Simulation summary

According to PW6B95-D3(BJ)//ωB97X-D3(BJ), the product complex of the gas-phase ligand exchange MoO2Cl2 + In(CH3)3 → MoO2(CH3)Cl + In(CH3)2Cl (singlet) (remark: not checked against measurements) has a ΔH(298 K) relative to separated reactants of -113.9 kJ mol⁻¹.

According to r2SCAN-D4//ωB97X-D3(BJ), the reactant-side complex (gas-phase oxidative addition, MoBr4 + CH3CH2I → Mo(C2H5)Br4I) (triplet state) (remark: not checked against measurements) has a ΔH(298 K) relative to separated reactants of -23.7 kJ mol⁻¹.

According to PBE0-D3(BJ)//ωB97X-D3(BJ), the gas-phase Ti(CH3)Cl3···AlI3 adduct formed prior to ligand exchange to TiCl3I and Al(CH3)I2 (singlet spin state) (remark: not checked against measurements) has a ΔH(298 K) relative to separated reactants of -63.0 kJ mol⁻¹.

According to ωB97M-V//ωB97X-D3(BJ), the pre-reaction complex of the gas-phase protolysis Ti(CH3)Cl3 + (CH3)3CNH2 → Ti((CH3)3CNH)Cl3 + CH4 (singlet spin state) (remark: not checked against measurements) has a ΔH(298 K) relative to separated reactants of -57.9 kJ mol⁻¹.

At the PW6B95-D3(BJ)//ωB97X-D3(BJ) level, the gas-phase Pt(CH3)2(CO)·N2O reactant complex for oxygen transfer giving PtO(CH3)2(CO) + N2 (singlet spin state) (remark: not checked against measurements) shows a ΔH(298 K) relative to separated reactants of -23.4 kJ mol⁻¹.

At the ωB97M-V//ωB97X-D3(BJ) level, the reactant complex of the gas-phase protolysis CoCl2 + CH3OH → Co(CH3O)Cl + HCl (quartet) (remark: not checked against measurements) shows a ΔH(298 K) relative to separated reactants of -89.2 kJ mol⁻¹.

According to PW6B95-D3(BJ)//ωB97X-D3(BJ), the product complex of the gas-phase abstraction Sb(N(CH3)2)3 + O → Sb(CH3NCH2)(N(CH3)2)2 + OH (triplet state) (remark: not checked against measurements) has a ΔH(298 K) relative to separated reactants of -219.9 kJ mol⁻¹.

According to PBE0-D3(BJ)//ωB97X-D3(BJ), the reactant complex of the gas-phase protolysis CuI + CH3CH(CH3)OH → Cu(CH3CH(CH3)O) + HI (singlet spin state) (remark: not checked against measurements) has a ΔH(298 K) relative to separated reactants of -117.1 kJ mol⁻¹.

According to PBE0-D3(BJ)//ωB97X-D3(BJ), the reactant complex of the gas-phase reaction MoH2Cp2 + Si(OCH3)(OSiH3)3 → MoH2(CH3O)Cp + Si(OSiH3)3(cyclo[CHCHCHCHCH]) (singlet; second reactant: a molecular model of a methoxy group; surface modeled: silica) (remark: not checked against measurements) has a ΔH(298 K) relative to separated reactants of -30.7 kJ mol⁻¹.